{"formula": "silver(I) dicyanamide (AgC2N3)", "sg": "Pnma", "case": "at 6 GPa", "xc": "HSE06", "calculated electronic band gap [eV]": 4.6}
{"formula": "LiAlC4N4", "sg": "P-43m", "xc": "SCAN+rVV10", "calculated electronic band gap [eV]": 6.5}
{"formula": "LaY3Ge2Mo2O16", "sg": "C2", "xc": "SCAN", "calculated electronic band gap [eV]": 2.6}
{"formula": "bismuth sesquioxide (Bi2O3)", "sg": "P31c", "case": "-3.6% biaxial strain in the (0001) plane, other dimensions held", "xc": "HSE06", "calculated electronic band gap [eV]": 2.2, "measured": "unstrained Bi2O3 (tetragonal): band gap = 2.78 eV"}
{"formula": "C6H6N2O2Te", "sg": "P-1", "case": "+1% biaxial strain in the (001) plane", "xc": "HSE06+D3(BJ)", "calculated electronic band gap [eV]": 3.0}
{"formula": "K2BaPtO4", "sg": "I-4m2", "case": "+2% biaxial strain in the (001) plane", "xc": "WC", "calculated electronic band gap [eV]": 0.0}
{"formula": "C10F8", "sg": "P21/c", "case": "at 1 GPa", "xc": "DSH", "calculated electronic band gap [eV]": 5.8}
{"formula": "Ta2Pd2AlIn", "sg": "P-4m2", "xc": "HSE06", "calculated electronic band gap [eV]": 0.6}
{"formula": "AlSiTaO6", "sg": "P42nm", "xc": "GW (G₀W₀@r2SCAN)", "calculated electronic band gap [eV]": 4.4}
{"formula": "Ag3BiO4", "sg": "I-42m", "case": "on the lattice of Ag3NbO4", "xc": "GGA-PBEsol", "calculated electronic band gap [eV]": 0.0}
{"formula": "TaPt3Se8", "sg": "C2/m", "case": "-0.8% uniaxial strain along [001]", "xc": "r2SCAN+D3(BJ)", "calculated electronic band gap [eV]": 0.0}
{"formula": "In4Ta2O11", "sg": "P-1", "xc": "M05", "calculated electronic band gap [eV]": 4.2}